Calculated properties

When a Ni atom occupying an Ir lattice site (site 4 of 5) in Ir₁₂Fe₃Mo (space group P4/mmm) (with 8.33% nickel) is calculated with PBEsol+DMFT (remark: not the ground state), the largest lasting moment of a d shell in the paramagnet is 1.713 μB and the largest instantaneous moment of a d shell is 2.356 μB.

When In₂Sc₂Lu₂O (space group Fmmm) is calculated with r²SCAN, the volume is 21.6 Å³/atom.

We ran HSE on InSc₂N₃ (space group I4/mmm) (remark: doubtful) and found that its mean electron effective mass is 0.34 m_e.

We ran HSE on a neutral F vacancy in VMnMgP₂O₈F₂ (space group P1̄) (30-site supercell) and found that its theoretical gap between filled and empty levels is 1.212 eV, its net spin moment of the cell is 13 μB and its largest spin moment on one atom is 4.549 μB.

When a neutral Hf vacancy in Ta₃HfSi₂ (space group Fmm2) (36-site supercell) is calculated with GGA-PBEsol, the density of states within about 0.4 eV of the Fermi level is 0.562 states/eV per atom.

When a Ti atom occupying a Zr lattice site in AlZrSr₂O₆ (space group Fm3̄m) (1 in every 4 substituted) is calculated with GGA-PBEsol (remark: doubtful), the net spin moment of the cell is 0.551 μB.

When a (112̄0)-oriented CrNaSe₂ surface (space group R3m) (slab thickness = 3.7 Å) is calculated with DFT-LDA, the work function is 4.17 eV.

When RuTi₅ (space group P4/mmm) is calculated with MS1 (remark: doubtful: it includes the strain energy of another functional's geometry), the formation energy is -0.24 eV/atom.

We ran HSE on Ni₂YbP₂ (space group I4/mmm) and found that its density of states within about 0.2 eV of the Fermi level is 0.304 states/eV per atom.

When a (101̄0)-oriented β-Po surface (slab thickness = 9.6 Å) is calculated with HSE (remark: doubtful: it includes the strain energy of another functional's geometry), the surface energy is 0.38 J/m2.

We ran GGA-PBEsol on a (001) film of ordered Cd₀.₅Hg₀.₅Te (thickness: approx. 12 Å, indexing: ordered cell) and found that its theoretical band gap is 0.84 eV.

We ran r²SCAN on a Pt atom occupying a Si lattice site in Ta₂Si (space group I4/mcm) (1 in every 8 substituted) and found that its substitution energy is 0.39 eV.

We ran DFT-LDA on a sheet of PbI2 (space group P3m1) (2 layers) and found that its electron affinity is 4.20 eV.

When a Li atom occupying a Zn lattice site in ZnAg₅Sb (space group P4/mmm) (1 in every 4 substituted) is calculated with r²SCAN, the lattice constant a is 4.075 Å, the lattice constant c is 8.116 Å, the mean distance from the doped site to its 12 nearest neighbours is 2.873 Å and the change in volume per atom is 0.129 %.

When CsTl3K4S4 (space group Pm) is calculated with r²SCAN, the mean distance from Cs to its 13 nearest neighbours is 3.746 Å and the mean distance from Tl to its 13 nearest neighbours is 3.698 Å.

We ran rVV10 on Pd₂GeO₆ (space group C2/m) and found that its volume is 11.7 Å³/atom.

We ran r²SCAN on a (100)-oriented C49 ZrSi₂ surface (slab thickness = 7.3 Å) and found that its density of states within about 0.2 eV of the Fermi level is 0.674 states/eV per atom.

We ran PET-OMat-S (machine-learned potential) on a neutral Sc vacancy in PtCo₃Sc₂ (space group P6₃/mmc) (relative to the pure elements, supercell of 36 atoms) and found that its formation energy is 2.46 eV.

When a (112̄0)-oriented ScSb surface (space group P6₃/mmc) (slab thickness = 6.1 Å) is calculated with r²SCAN, the ionization energy is 4.36 eV.

When CdPtGe (space group Pnma) is calculated with r²SCAN, the density of states within about 0.4 eV of the Fermi level is 0.309 states/eV per atom.

When a neutral Ru-on-Cu antisite in NbRu2Cu (space group P4/mmm) (32-atom cell) is calculated with r²SCAN, the mean outward shift of the defect site's first shell of neighbours is 0.009 Å and the largest shift of a host atom is 0.037 Å.

We ran HSE on a (010)-oriented V₂SrO₆ surface (space group C2/m) (slab thickness = 5.4 Å) (remark: doubtful: it includes the strain energy of another functional's geometry) and found that its surface energy is 0.48 J/m2.

When a neutral Mg vacancy (11-fold site) in Zn₄Mg₆Sr (space group P6̄m2) (relative to the pure elements, supercell of 33 atoms) is calculated with PET-OMat-S (machine-learned potential), the formation energy is 1.08 eV.

When W₄LuY₃N₁₂ (space group C2) is calculated with SevenNet-l3i5 (machine-learned potential), the shear modulus (Hill average) is 37.55 GPa, the Young's modulus (Hill average) is 98.92 GPa, the highest zone-centre vibration of the computed cell is 960.1 cm⁻¹, the energy of mixing from YWN3 and LuWN3 in the C2/c structure is -2.830 meV/atom, the Poisson's ratio (Hill average) is 0.317 and the longitudinal speed of sound in a polycrystal is 4.442 km/s.

When WNb₆CN₆ (space group P3m1) is calculated with PET-OMat-S (machine-learned potential), the shear modulus (Hill average) is 213.8 GPa, the Young's modulus (Hill average) is 525.0 GPa, the elastic constant C11 is 588.0 GPa, the elastic constant C12 is 185.0 GPa, the elastic constant C13 is 151.1 GPa and the elastic constant C33 is 752.6 GPa.

When MoZrSi₄C₆ (space group Pmm2) is calculated with r²SCAN, the lattice constant a is 3.159 Å, the lattice constant b is 3.183 Å and the lattice constant c is 13.95 Å.

When a (010)-oriented TlF surface (space group Pmmn) (slab thickness = 13.3 Å) is calculated with GGA-PBEsol, the electron affinity is 2.92 eV.

We ran OFR2 on Al₂GaIn₃As₆ (space group Cm) and found that its theoretical widest gap near the Fermi level is 0.551 eV and its theoretical gap between filled and empty levels is 0.551 eV.

We ran GGA-PBEsol on ordered Sn₀.₁₂₅Ge₀.₆₂₅Si₀.₂₅ (space group I4̄) and found that its elastic constant C44 is 58.29 GPa, its Poisson's ratio (Hill average) is 0.225, its Vickers hardness (empirical estimate) is 7.154 GPa, its longitudinal speed of sound in a polycrystal is 5.288 km/s, its transverse speed of sound in a polycrystal is 3.149 km/s and its elastic Debye temperature is 363.0 K.

We ran r²SCAN on a (100)-oriented ZnNbTi₂ surface (space group I4/mmm) (slab thickness = 5.9 Å) and found that its mean distance to the nearest neighbour is 2.740 Å, its distance between the film's outermost nuclei is 3.906 Å and its shortest distance between two atoms is 2.710 Å.

We ran r²SCAN on the (11-20) surface of Sc4NiCu2Ga (space group R-3m) (9.1 Å film) and found that its density of states within about 0.2 eV of the Fermi level is 0.678 states/eV per atom.

We ran GGA-PBEsol on Zr₃Lu₄O₁₂ (space group P1) and found that its formation energy is -3.58 eV/atom.